Calculated properties

CaCu5-type LaNi5(10-10) surface in P6/mmm, No. 191
functional: DFT (r2SCAN)
adsorption energy of H2O by r2SCAN: -0.82 eV

Fe2Co3Ge(11-20) surface in P-3m1, No. 164, slab: large
functional: DFT (r2SCAN)
adsorption energy of H2O by r2SCAN: -0.52 eV
adsorption energy of NH3 by r2SCAN: -0.85 eV
adsorption energy of H2O less that of NH3 by r2SCAN: 0.33 eV

LiCu3Ru2O6(13-1) surface in C2/m, No. 12
functional: DFT (r2SCAN)
adsorption energy of H2O by r2SCAN: -0.91 eV
adsorption energy of NH3 by r2SCAN: -1.36 eV
adsorption energy of H2O less that of NH3 by r2SCAN: 0.449 eV

Fe4Ni15As(42-1) surface in C2/m, No. 12, slab: large
functional: DFT (r2SCAN)
adsorption energy of H2O by r2SCAN: -0.53 eV
adsorption energy of NH3 by r2SCAN: -0.92 eV
adsorption energy of H2O less that of NH3 by r2SCAN: 0.393 eV

PmCu3(0001) surface in P6_3/mmc, No. 194, slab: large
functional: DFT (r2SCAN)
adsorption energy of H2O by r2SCAN: -0.90 eV
adsorption energy of NH3 by r2SCAN: -0.95 eV
adsorption energy of H2O less that of NH3 by r2SCAN: 0.052 eV

YCu6Ga6(010) surface in Immm, No. 71
functional: DFT (r2SCAN)
adsorption energy of H2O by r2SCAN: -0.97 eV
adsorption energy of NH3 by r2SCAN: -1.13 eV
adsorption energy of H2O less that of NH3 by r2SCAN: 0.163 eV

WRh in Pmma, (001) surface
functional: DFT (r2SCAN)
adsorption energy of H2O by r2SCAN: -0.46 eV
adsorption energy of NH3 by r2SCAN: -0.83 eV
adsorption energy of H2O less that of NH3 by r2SCAN: 0.37 eV

W2Al in P-3m1, No. 164, slab: large
functional: DFT (r2SCAN)
adsorption energy of H2O by r2SCAN: -0.67 eV
adsorption energy of NH3 by r2SCAN: -1.14 eV
adsorption energy of H2O less that of NH3 by r2SCAN: 0.47 eV

Mn3Co4Ga(001) surface in I4/mmm, No. 139
functional: DFT (r2SCAN)
adsorption energy of H2O by r2SCAN: -0.57 eV
adsorption energy of NH3 by r2SCAN: -0.88 eV
adsorption energy of H2O less that of NH3 by r2SCAN: 0.315 eV

zinc-blende CdTe in F-43m, (210) surface
functional: DFT (r2SCAN)
adsorption energy of H2O by r2SCAN: -0.78 eV

Ti2Ni(110) surface in Fd-3m, No. 227
functional: DFT (r2SCAN)
adsorption energy of H2O by r2SCAN: -1.17 eV
adsorption energy of NH3 by r2SCAN: -1.35 eV
adsorption energy of H2O less that of NH3 by r2SCAN: 0.179 eV

Mg2V2O7(110) surface in C2/m, No. 12
functional: DFT (r2SCAN)
adsorption energy of H2O by r2SCAN: -1.00 eV
adsorption energy of NH3 by r2SCAN: -1.06 eV
adsorption energy of H2O less that of NH3 by r2SCAN: 0.060 eV

Rb2NiAuO4 in Amm2, (010) surface
functional: DFT (r2SCAN)
adsorption energy of H2O by r2SCAN: -0.86 eV
adsorption energy of NH3 by r2SCAN: -0.50 eV
adsorption energy of H2O less that of NH3 by r2SCAN: -0.365 eV

TaW in Fd-3m, (110) surface
functional: DFT (r2SCAN)
adsorption energy of H2O by r2SCAN: -0.78 eV
adsorption energy of NH3 by r2SCAN: -1.12 eV
adsorption energy of H2O less that of NH3 by r2SCAN: 0.345 eV

Ta4MoFe(110) surface in P4/mmm, No. 123
functional: DFT (r2SCAN)
adsorption energy of H2O by r2SCAN: -0.89 eV
adsorption energy of NH3 by r2SCAN: -1.28 eV
adsorption energy of H2O less that of NH3 by r2SCAN: 0.393 eV

delta-NiIn(110) surface
functional: DFT (r2SCAN)
adsorption energy of H2O by r2SCAN: -0.24 eV
adsorption energy of NH3 by r2SCAN: -0.47 eV
adsorption energy of H2O less that of NH3 by r2SCAN: 0.23 eV